First-principles data

the CH3C(C)C(C)(CH3)O/Ru(0001) adsorption system was studied in RPBE//rev-vdW-DF2 (remark: the same calculation in rev-vdW-DF2 missed its lab check), where its formation energy (gas-phase references: CH4, H2O, H2) equals 7.58 eV.